Compound	Case	Method	Remark	BE(Mg 2p3/2) relative to E_vac of the surface prior to adsorption (single-line experimental calibration) [eV]
clean MgO(100)	surface Mg atom (bonded to 5 O, and to O of the adsorbate; level with the adsorbate-free surface's top heavy atom; one of 2 alike) beside intact adsorbed H2O2, surface concentration Γ = 0.71 nm⁻²	r2SCAN ΔSCF on r2SCAN+rVV10 geometries	its calibration, in a metal, may not carry over	53.98